First-principles data

| compound | symmetry | case | method | computed band gap Eg [eV] | experiment |
|---|---|---|---|---|---|
| Sn2PbP2 | P-4m2 | - | SCAN | 0.00 | - |
| InS | - | two-dimensional structure, uniaxial strain εyy = -0.8%, y in-plane and ⊥ shortest lattice vector | HSE06 hybrid DFT | 2.64 | - |
| Li6NSb | P-6m2 | - | GGA-PBEsol | 0.00 | - |
| monoclinic BaPbTi₂O₆ | Pm | (001) in-plane biaxial strain of -1.5%, no out-of-plane cell relaxation | GGA-PBE | 1.74 | - |
| tetragonal ordered Hf₀.₅Ti₀.₅O₂ | I-4m2 | under biaxial strain of +2.4% in the (001) plane | GW (G₀W₀@PBE) | 3.80 | Hf0.5Ti0.5O2 (orthorhombic, Pbcn): optical gap = 3.42 eV (nanostructure, nanocrystalline sputtered film, allowed indirect transition, optical transmission) |
| trigonal ordered InTe₀.₂₅Se₀.₂₅S₀.₅ | P3m1 | - | HSE06@PBE | 0.82 | - |
| ThOs2Si2 | I4/mmm | +3% uniaxial strain along [001], other dimensions held | TPSS | 0.00 | - |
| tetragonal BaTiO₃ | - | under uniaxial strain of +1% in the [001] direction | HSE06 hybrid DFT | 3.27 | unstrained BaTiO3 (tetragonal, P4mm): band gap = 3.3 eV |
| TaMoSe4 | P-3m1 | - | vdW-DF | 0.00 | - |
| tetragonal Ti₂CuAl | P4/mmm | - | BLYP | 0.00 | - |
| trigonal Ga₂AlAs₃ | P3m1 | under uniaxial strain of +1% in the [11-20] direction | LAK | 1.55 | - |
| tetragonal Pb₂MnCdO₄ | P4/mmm | - | GGA-PBE | 0.00 | - |